First-principles data

formula, symmetry, method, magnetic moment per atom [μB per atom]
La1 Sr1 Te2, No. 129, DFT-PBE, 0.0
Ga1 O3 Rb3, No. 12, DFT-HSE06, 0.0
BaTeO3, P21/m, DFT-HSE06, 0.0
CsTaF6, Cmmm, DFT-r2SCAN, 0.0
La1 Ni5 Sb3, No. 63, DFT-r2SCAN, 0.0
H3 Hf1 Ti1, No. 12, DFT-r2SCAN, 0.0
Sr2Ti3O8, C2/m, DFT-r2SCAN, 0.0
Ca2 Cu2 Mg1, No. 71, BEEF-vdW, 0.0
Au1 Fe3 N1, No. 221, DFT-r2SCAN, 1.6
Cl4 O1 W1, No. 79, r²SCAN+rVV10, 0.0
H2 N1 Na1, No. 40, r²SCAN+rVV10, 0.0
Cu2 Ge1, No. 129, DFT-r2SCAN, 0.0